Simulation summary

splitting of surface-bound NbF$_{5}$ into adsorbed NbF$_{4}$ and one fluorine adatom on the silicon-terminated (10$\bar{1}$2) face of NbSi$_{2}$ precovered with 9.8 hydrogen atoms per square nanometer, A = 1.53 nm²
functional: harmonic transition-state theory on rev-vdW-DF2
remark: this method missed its lab check on clean surfaces' barriers; it may split as it lands; the layer rearranges into a higher form than its reference, and a lower one may exist; may be too fast, as any rise to the separated fragments isn't counted
log10 of the forward rate constant in s⁻¹ (200 °C): 7.0
log10 of the forward rate constant in s⁻¹ (300 °C): 7.8
log10 of the forward rate constant in s⁻¹ (400 °C): 8.3

transfer of one hydrogen atom from CH$_{3}$CH$_{2}$I* to the surface, leaving CH$_{3}$CHI*, on Mo(110) initially covered with 2.3 EtCp groups/nm², A = 1.75 nm²
functional: harmonic transition-state theory on rev-vdW-DF2
remark: this method missed its lab check on clean surfaces' barriers; may be too fast, as any rise to the separated fragments isn't counted; a reactant or product has no intact minimum; further bonds break past the saddle
log10 of the forward rate constant in s⁻¹ (200 °C): 2.6
log10 of the forward rate constant in s⁻¹ (300 °C): 4.2
log10 of the forward rate constant in s⁻¹ (400 °C): 5.4

elementary step NH$_{3}$* ⟶ NH$_{2}$* + H* on an Ir(211) surface precovered with hexafluoroacetylacetonate at 1.6 nm⁻², 1.82 nm² cell, hfac: hexafluoroacetylacetonate
functional: harmonic transition-state theory on r2SCAN+rVV10//rev-vdW-DF2
remark: the same calculation in rev-vdW-DF2 missed its lab check on clean surfaces' barriers
log10 of the forward rate constant in s⁻¹ (200 °C): 2.4
log10 of the forward rate constant in s⁻¹ (300 °C): 4.3
log10 of the forward rate constant in s⁻¹ (400 °C): 5.6
log10 of the backward rate constant in s⁻¹ (300 °C, per site at unit coverages): 0.0

the reaction CHCHCH* → CHCHC* + H* on Al-terminated NiAl(100)
functional: harmonic transition-state theory on rev-vdW-DF2
remark: this method missed its lab check on barriers
log10 of the forward rate constant in s⁻¹ (200 °C): -6.8
log10 of the forward rate constant in s⁻¹ (300 °C): -3.3
log10 of the forward rate constant in s⁻¹ (400 °C): -0.8
log10 of the backward rate constant in s⁻¹ (300 °C, per site at unit coverages): 4.3

splitting of surface-bound cyclo[C(CHCO)CHCHCHCH] into the adsorbed fragments cyclo[C(CH)CHCHCHCH] and CO on rhodium (100)
functional: harmonic transition-state theory on RPBE//rev-vdW-DF2
log10 of the forward rate constant in s⁻¹ (200 °C): 9.8
log10 of the forward rate constant in s⁻¹ (300 °C): 10.5
log10 of the forward rate constant in s⁻¹ (400 °C): 11.0
log10 of the backward rate constant in s⁻¹ (300 °C, per site at unit coverages): 2.5

the reaction SiBrCl* → SiBr* + Cl* on Si-terminated Mo5Si3(110)
functional: harmonic transition-state theory on RPBE//rev-vdW-DF2
log10 of the forward rate constant in s⁻¹ (200 °C): 3.5
log10 of the forward rate constant in s⁻¹ (300 °C): 5.0
log10 of the forward rate constant in s⁻¹ (400 °C): 6.2
log10 of the backward rate constant in s⁻¹ (300 °C, per site at unit coverages): 3.1

reaction Al(acac)I* → Al(acac)* + I* on Al-terminated Ni2Al3(10-11), acac: acetylacetonate
functional: harmonic transition-state theory on r2SCAN+rVV10//rev-vdW-DF2
remark: the same calculation in rev-vdW-DF2 missed its lab check on barriers; the saddle is mainly another motion than the bond's breaking
log10 of the forward rate constant in s⁻¹ (200 °C): 7.4
log10 of the forward rate constant in s⁻¹ (300 °C): 8.4
log10 of the forward rate constant in s⁻¹ (400 °C): 9.1
log10 of the backward rate constant in s⁻¹ (300 °C, per site at unit coverages): 9.6

reaction Ru(acac)2(CO)2* → Ru(acac)2(CO)* + CO* on Al-terminated RuAl(100) precovered with 14.9 Al per nm², 1.61 nm² cell, acac: acetylacetonate
functional: harmonic transition-state theory on r2SCAN+rVV10//rev-vdW-DF2
remark: the same calculation in rev-vdW-DF2 missed its lab check on clean surfaces' barriers; the program warned about an electronic state; an adsorbed state may be short-lived; the layer is metastable; may be too fast, as any rise to the separated fragments isn't counted
log10 of the forward rate constant in s⁻¹ (200 °C): 1.9
log10 of the forward rate constant in s⁻¹ (300 °C): 3.9
log10 of the forward rate constant in s⁻¹ (400 °C): 5.3

the reaction Co(CO)3(NO)* → Co(CO)3* + NO* on Al/Co-terminated CoAl(110) precovered with 17.6 Co per nm², 0.91 nm² cell
functional: harmonic transition-state theory on r2SCAN+rVV10//rev-vdW-DF2
remark: the same calculation in rev-vdW-DF2 missed its lab check on clean surfaces' barriers; the energy of spin polarization is rev-vdW-DF2's; it may split as it lands; no saddle was found on the path; the slab's lower magnetic state isn't used; may be too fast, as any rise to the separated fragments isn't counted
log10 of the forward rate constant in s⁻¹ (200 °C): 6.8
log10 of the forward rate constant in s⁻¹ (300 °C): 8.2
log10 of the forward rate constant in s⁻¹ (400 °C): 9.1

Pt(CH$_{2}$CHCH$_{2}$)$_{2}$* → Pt(CH$_{2}$CHCH$_{2}$)(CH$_{2}$CHCH)* + H* elementary reaction on Si-terminated PtSi ((011) facet, axes b < a < c) with an Cl precoverage of 5.7 per nm², A = 1.58 nm²
functional: harmonic transition-state theory on optB88-vdW//rev-vdW-DF2
remark: the same calculation in rev-vdW-DF2 missed its lab check on clean surfaces' barriers; the layer rearranges into a higher form than its reference, and a lower one may exist; the barrier may be too low, as DFT didn't follow the whole path; may be too fast, as any rise to the separated fragments isn't counted
log10 of the forward rate constant in s⁻¹ (200 °C): 4.4
log10 of the forward rate constant in s⁻¹ (300 °C): 5.9
log10 of the forward rate constant in s⁻¹ (400 °C): 6.9
log10 of the reaction probability per collision from the gas (300 °C, if the layer doesn't block it): -7.0

the reaction SiFCH3* → SiCH3* + F* on Co/Si-terminated CoSi2(110)
functional: harmonic transition-state theory on optB88-vdW//rev-vdW-DF2
remark: the same calculation in rev-vdW-DF2 missed its lab check on barriers
log10 of the forward rate constant in s⁻¹ (200 °C): 5.7
log10 of the forward rate constant in s⁻¹ (300 °C): 6.9
log10 of the forward rate constant in s⁻¹ (400 °C): 7.7
log10 of the backward rate constant in s⁻¹ (300 °C, per site at unit coverages): 5.8

reaction Ru(cymene)(chd)* → Ru(cyclo[CH2CHCHCHCHCH])(cymene)* + H* on Ru(10-15) precovered with 5.9 CO per nm², 1.69 nm² cell, chd: 1,3-cyclohexadiene, cymene: p-cymene
functional: harmonic transition-state theory on rev-vdW-DF2
remark: this method missed its lab check on clean surfaces' barriers; an adsorbate's ring lies on the surface, and has nearly left its metal; the barrier may be too high, as the path starts above the reactants' lowest state; may be too fast, as any rise to the separated fragments isn't counted
log10 of the forward rate constant in s⁻¹ (200 °C): 10.0
log10 of the forward rate constant in s⁻¹ (300 °C): 10.5
log10 of the forward rate constant in s⁻¹ (400 °C): 10.9

H-transfer step from adsorbed CH$_{2}$CHCH$_{2}$ to the Pt(111) surface, CH$_{2}$CHCH$_{2}$* → CH$_{2}$CCH$_{2}$* + H*
functional: harmonic transition-state theory on optB88-vdW//rev-vdW-DF2
remark: the same calculation in rev-vdW-DF2 missed its lab check on barriers
log10 of the forward rate constant in s⁻¹ (200 °C): 5.1
log10 of the forward rate constant in s⁻¹ (300 °C): 6.5
log10 of the forward rate constant in s⁻¹ (400 °C): 7.6
log10 of the backward rate constant in s⁻¹ (300 °C, per site at unit coverages): 7.8

the reaction MoF6* + H* → MoF5* + HF* on Si-terminated Mo3Si(110) precovered with 14.8 H per nm², 1.35 nm² cell
functional: harmonic transition-state theory on r2SCAN+rVV10//rev-vdW-DF2
remark: the same calculation in rev-vdW-DF2 missed its lab check on clean surfaces' barriers; the layer rearranges into a higher form than its reference, and a lower one may exist; may be too fast, as any rise to the separated fragments isn't counted
log10 of the forward rate constant in s⁻¹ (200 °C, per site at unit coverages): -8.2
log10 of the forward rate constant in s⁻¹ (300 °C, per site at unit coverages): -4.5
log10 of the forward rate constant in s⁻¹ (400 °C, per site at unit coverages): -1.9

cyclo[CH(SiI$_{3}$)CHCHCHCH]* + * → cyclo[CH(SiI$_{2}$)CHCHCHCH]* + I* on Si-terminated ZrSi$_{2}$(021), Miller indices referred to axes with c < a < b
functional: harmonic transition-state theory on rev-vdW-DF2
remark: this method missed its lab check on barriers
log10 of the forward rate constant in s⁻¹ (200 °C): 6.9
log10 of the forward rate constant in s⁻¹ (300 °C): 7.9
log10 of the forward rate constant in s⁻¹ (400 °C): 8.6
log10 of the backward rate constant in s⁻¹ (300 °C, per site at unit coverages): -2.0
log10 of the reaction probability per collision from the gas (300 °C): 0.0

reaction Hf(cyclo[CCHCHCHCH])Cp(NH)Cl* → Hf(cyclo[CCHCHCHCH])CpCl* + NH* on Hf/N-terminated HfN(100)
functional: harmonic transition-state theory on RPBE//rev-vdW-DF2
log10 of the forward rate constant in s⁻¹ (200 °C): -7.1
log10 of the forward rate constant in s⁻¹ (300 °C): -3.6
log10 of the forward rate constant in s⁻¹ (400 °C): -1.2
log10 of the backward rate constant in s⁻¹ (300 °C, per site at unit coverages): 6.5

reaction Al(C2H5)(Cp)* → Al(Cp)* + C2H5* on Al/Cu-terminated η2-CuAl(001) (axes b < c < a)
functional: harmonic transition-state theory on RPBE//rev-vdW-DF2
log10 of the forward rate constant in s⁻¹ (200 °C): 12.4
log10 of the forward rate constant in s⁻¹ (300 °C): 12.6
log10 of the forward rate constant in s⁻¹ (400 °C): 12.8
log10 of the backward rate constant in s⁻¹ (300 °C, per site at unit coverages): 5.9

SiH$_{3}$SiH$_{2}$* → SiH$_{3}$* + SiH$_{2}$* on the Si-terminated HfSi(210) surface (b < c < a)
functional: harmonic transition-state theory on RPBE//rev-vdW-DF2
remark: an adsorbate has partly split
log10 of the forward rate constant in s⁻¹ (200 °C): 5.0
log10 of the forward rate constant in s⁻¹ (300 °C): 6.4
log10 of the forward rate constant in s⁻¹ (400 °C): 7.4

reaction Sc(Me-amd)3* + H* → Sc(Me-amd)2* + HMe-amd* on Al/Sc-terminated Al3Sc(111) precovered with 6.9 H per nm², 2.03 nm² cell, HMe-amd: N,N'-dimethylacetamidine, Me-amd: N,N'-dimethylacetamidinate
functional: harmonic transition-state theory on r2SCAN+rVV10//rev-vdW-DF2
remark: the same calculation in rev-vdW-DF2 missed its lab check on clean surfaces' barriers; the search may have missed a lower arrangement of the layer; the barrier may be too low, as DFT didn't follow the whole path; a lower path may have been missed; only an estimate, as no saddle converged; may be too fast, as any rise to the separated fragments isn't counted
log10 of the forward rate constant in s⁻¹ (200 °C, per site at unit coverages): -0.9
log10 of the forward rate constant in s⁻¹ (300 °C, per site at unit coverages): 1.6
log10 of the forward rate constant in s⁻¹ (400 °C, per site at unit coverages): 3.3

reaction SiH$_{3}$Cl* → SiH$_{2}$Cl* + H* on Ni-terminated δ-Ni$_{2}$Si(100) (axes b < a < c) precovered with 5.7 Cl per nm², A = 1.05 nm²
functional: harmonic transition-state theory on rev-vdW-DF2
remark: this method missed its lab check on clean surfaces' barriers; the layer rearranges into a higher form than its reference, and a lower one may exist; the barrier may be too high, as the path starts above the reactants' lowest state
log10 of the forward rate constant in s⁻¹ (200 °C): 9.2
log10 of the forward rate constant in s⁻¹ (300 °C): 9.9
log10 of the forward rate constant in s⁻¹ (400 °C): 10.4

the reaction SiH4* → SiH3* + H* on Si-terminated MnP-type RhSi(011) (axes b < a < c) precovered with 8.8 Cl per nm², 1.58 nm² cell
functional: harmonic transition-state theory on optB88-vdW//rev-vdW-DF2
remark: the same calculation in rev-vdW-DF2 missed its lab check on clean surfaces' barriers; the saddle is mainly another motion than the bond's breaking
log10 of the forward rate constant in s⁻¹ (200 °C): 6.2
log10 of the forward rate constant in s⁻¹ (300 °C): 7.0
log10 of the forward rate constant in s⁻¹ (400 °C): 7.5
log10 of the backward rate constant in s⁻¹ (300 °C, per site at unit coverages): 2.7

reaction H2* + I* → HI* + H* on Al-terminated D023-ZrAl3(110)
functional: harmonic transition-state theory on r2SCAN+rVV10//rev-vdW-DF2
remark: the same calculation in rev-vdW-DF2 missed its lab check on barriers
log10 of the forward rate constant in s⁻¹ (200 °C, per site at unit coverages): -6.1
log10 of the forward rate constant in s⁻¹ (300 °C, per site at unit coverages): -3.3
log10 of the forward rate constant in s⁻¹ (400 °C, per site at unit coverages): -1.3
log10 of the backward rate constant in s⁻¹ (300 °C, per site at unit coverages): 11.5

the reaction N(CH3)2* → CH3NCH2* + H* on Al/Cu-terminated θ-CuAl2(101)
functional: harmonic transition-state theory on RPBE//rev-vdW-DF2
log10 of the forward rate constant in s⁻¹ (200 °C): -1.9
log10 of the forward rate constant in s⁻¹ (300 °C): 0.8
log10 of the forward rate constant in s⁻¹ (400 °C): 2.7
log10 of the backward rate constant in s⁻¹ (300 °C, per site at unit coverages): 5.5

reaction Si2Cl6* → 2 SiCl3* on Si-terminated IrSi(011) (axes b < a < c) precovered with 2.5 CH2CHCH2 per nm², A = 1.57 nm²
functional: harmonic transition-state theory on r2SCAN+rVV10//rev-vdW-DF2
remark: the same calculation in rev-vdW-DF2 missed its lab check on clean surfaces' barriers; the barrier may be too high, as the path starts above the reactants' lowest state; the barrier may be too low, as DFT didn't follow the whole path; may be too fast, as any rise to the separated fragments isn't counted
log10 of the forward rate constant in s⁻¹ (200 °C): -15.5
log10 of the forward rate constant in s⁻¹ (300 °C): -10.3
log10 of the forward rate constant in s⁻¹ (400 °C): -6.6
log10 of the reaction probability per collision from the gas (300 °C, if the layer doesn't block it): -22.7

reaction Al(C2H5)3* → Al(C2H5)2* + C2H5* on Al-terminated γ-TiAl(110) precovered with 7.3 Br per nm², A = 1.37 nm²
functional: harmonic transition-state theory on RPBE//rev-vdW-DF2
remark: the surface itself rearranges; the layer has a lower arrangement that the search missed; the saddle has no imaginary mode on a rigid slab; may include a further rebuilding of the surface; the saddle is mainly another motion than the bond's breaking; may be too fast, as any rise to the separated fragments isn't counted
log10 of the forward rate constant in s⁻¹ (200 °C): 8.7
log10 of the forward rate constant in s⁻¹ (300 °C): 9.4
log10 of the forward rate constant in s⁻¹ (400 °C): 9.8

cleavage of RuO$_{4}$* into RuO$_{3}$* and O* on CsCl-structured RuSi(110) with Ru/Si termination and 14.4 preadsorbed Si per nm², A = 0.97 nm²
functional: harmonic transition-state theory on r2SCAN+rVV10//rev-vdW-DF2
remark: the same calculation in rev-vdW-DF2 missed its lab check on clean surfaces' barriers; the surface itself rearranges; the layer rearranges into a higher form than its reference, and a lower one may exist; it may split as it lands; the barrier may be far too high, as the top wasn't joined to the reactant; no saddle, as the path falls straight to the products; may be too fast, as any rise to the separated fragments isn't counted; further bonds break past the saddle
log10 of the forward rate constant in s⁻¹ (200 °C): 7.0
log10 of the forward rate constant in s⁻¹ (300 °C): 8.0
log10 of the forward rate constant in s⁻¹ (400 °C): 8.7

cyclo[CH(CH$_{3}$)CH$_{2}$N(CH$_{3}$)$_{2}$SiHO]* → SiHN(CH$_{2}$CH(CH$_{3}$)(O))(CH$_{3}$)$_{2}$* on Ni(111)
functional: harmonic transition-state theory on r2SCAN+rVV10//rev-vdW-DF2
remark: the same calculation in rev-vdW-DF2 missed its lab check on barriers
log10 of the forward rate constant in s⁻¹ (200 °C): -0.6
log10 of the forward rate constant in s⁻¹ (300 °C): 1.6
log10 of the forward rate constant in s⁻¹ (400 °C): 3.2
log10 of the backward rate constant in s⁻¹ (300 °C): 8.0

reaction Co(iPr-dad)2* → Co(iPr-dad)* + iPr-dad* on Co/Si-terminated CoSi(100) precovered with 5.1 Cl per nm², 1.56 nm² cell, iPr-dad: 1,4-diisopropyl-1,4-diazabutadiene
functional: harmonic transition-state theory on rev-vdW-DF2
remark: this method missed its lab check on clean surfaces' barriers; the barrier may be far too high, as the path may not begin at the reactant's lowest pose; the surface itself rearranges; the layer rearranges into a higher form than its reference, and a lower one may exist; a lower path may have been missed; DFT didn't follow the whole path; may be too fast, as any rise to the separated fragments isn't counted
log10 of the forward rate constant in s⁻¹ (200 °C): -13.6
log10 of the forward rate constant in s⁻¹ (300 °C): -9.1
log10 of the forward rate constant in s⁻¹ (400 °C): -5.9
log10 of the reaction probability per collision from the gas (300 °C, if the layer doesn't block it): -15.7

reaction Ti(N(CH3)2)Cl* → TiCl* + N(CH3)2* on Si/Ti-terminated Ti5Si3(0001)
functional: harmonic transition-state theory on r2SCAN+rVV10//rev-vdW-DF2
remark: the same calculation in rev-vdW-DF2 missed its lab check on barriers; run without spin, with rev-vdW-DF2's change with spin added; the program warned about an electronic state
log10 of the forward rate constant in s⁻¹ (200 °C): 6.2
log10 of the forward rate constant in s⁻¹ (300 °C): 7.3
log10 of the forward rate constant in s⁻¹ (400 °C): 8.1
log10 of the backward rate constant in s⁻¹ (300 °C, per site at unit coverages): 7.5

the reaction SiH3N(CH3)2* → N(CH3)2* + SiH3* on Si-terminated tetragonal MoSi2(112) precovered with 6.5 Br per nm², 1.24 nm² cell
functional: harmonic transition-state theory on rev-vdW-DF2
remark: this method missed its lab check on clean surfaces' barriers; the surface itself rearranges; the layer rearranges into a higher form than its reference, and a lower one may exist; the layer has a lower arrangement that the search missed; the barrier may be too high, as the path starts above the reactants' lowest state; may be too fast, as any rise to the separated fragments isn't counted
log10 of the forward rate constant in s⁻¹ (200 °C): -6.2
log10 of the forward rate constant in s⁻¹ (300 °C): -2.9
log10 of the forward rate constant in s⁻¹ (400 °C): -0.6

reaction Ti(NH3)CpCl* → Ti(NH3)(Cp)* + Cl* on N/Ti-terminated TiN(100)
functional: harmonic transition-state theory on optB88-vdW//rev-vdW-DF2
remark: the same calculation in rev-vdW-DF2 missed its lab check on barriers
log10 of the forward rate constant in s⁻¹ (200 °C): 5.4
log10 of the forward rate constant in s⁻¹ (300 °C): 6.7
log10 of the forward rate constant in s⁻¹ (400 °C): 7.7

Ta(CH$_{3}$)$_{3}$Cl$_{2}$* scission to Ta(CH$_{3}$)$_{3}$Cl* + Cl* on Si-terminated TaSi$_{2}$ (10$\bar{1}$2) precovered by 7.9 Cl nm⁻², A = 1.53 nm²
functional: harmonic transition-state theory on rev-vdW-DF2
remark: this method missed its lab check on clean surfaces' barriers; the surface itself rearranges; the layer rearranges into a lower form than its reference; the layer has a lower arrangement that the search missed; counts from the reactant's rearranged layer; the top may be too high, as its layer is in a higher form than the reactant's; may include a further rebuilding of the surface; no saddle was found on the path; may be too fast, as any rise to the separated fragments isn't counted
log10 of the forward rate constant in s⁻¹ (200 °C): 2.2
log10 of the forward rate constant in s⁻¹ (300 °C): 4.5
log10 of the forward rate constant in s⁻¹ (400 °C): 6.0